Calculated properties

| formula | symmetry | case | functional | defect formation enthalpy ΔHf [eV] |
|---|---|---|---|---|
| SrCu2O2 | I41/amd | neutral O vacancy, O-rich | DFT (r2SCAN) | 4.2 |
| Zr₇In₃N₂ | Cmmm | neutral V_In defect, In-rich | DFT-PBEsol | 3.0 |
| Ca7SiN6 | Pbcn | neutral N vacancy, N-rich | DFT (r2SCAN) | 3.9 |
| Ag₂HgSiTe₂Se₂ | C2 | neutral V_Te defect, Te-rich | r2SCAN+rVV10 | 1.5 |
| InTaS2 | P-6m2 | neutral In vacancy, In-rich | r2SCAN+rVV10 | 0.8 |
| ZnTiN₂ | R3̄m | neutral V_N defect, N-rich | DFT (r2SCAN) | 1.7 |
| Ag₂CdSnSe₃S | Cm | neutral V_Se defect, Se-rich | r2SCAN+rVV10 | 1.6 |
| Na₄Mn₂Si₃O₁₀ | C2/c | neutral V_O defect, O-rich | r2SCAN+U | 5.9 |
| Al₂Te₂Se | Imm2 | neutral V_Se defect, Se-rich | r2SCAN+rVV10 | 2.6 |
| La3ScO6 | R-3 | neutral O vacancy, O-rich | DFT (r2SCAN) | 6.8 |
| AgCuHgSnS₄ | I4̄ | neutral V_S defect, S-rich | DFT (r2SCAN) | 1.5 |
| Cd3BeSe4 | I-42m | neutral Cd vacancy, Cd-rich | r2SCAN+rVV10 | 3.5 |